Calculated properties

InNbS2 in P-6m2, no. 187
functional: DFT-r2SCAN
plasma frequency ωp: 3.13 eV
square root of the mean-square Fermi velocity: 4.44 ×10⁵ m/s
resistivity–mean free path product (ρλ): 25.9 ×10⁻¹⁶ Ω m²
smallest principal plasma frequency: 2.57 eV
largest principal plasma frequency: 3.38 eV
product of bulk resistivity and mean free path (ρ0λ) along the optimal axis: 22.4 ×10⁻¹⁶ Ω m²

Ce6Pd6P17 in I-43m
functional: DFT-r2SCAN
plasma frequency ωp: 1.46 eV
square root of the mean-square Fermi velocity: 2.48 ×10⁵ m/s
resistivity–mean free path product (ρλ): 59.9 ×10⁻¹⁶ Ω m²
current spin polarisation P: -3 %